Computed values

Formula, System, Functional, Remark, Quadrupole coupling C_Q of ¹⁷O [MHz], Field-gradient asymmetry η
amorphous InGaZnO4 (cooled at 3 K/ps), "O atom (bonded to 2 Ga and 1 Zn at 1.86 to 1.94 Å), defect-free, quenched sample 1", r²SCAN, such values missed their lab check; a learned potential made the glass, 4.40, 0.61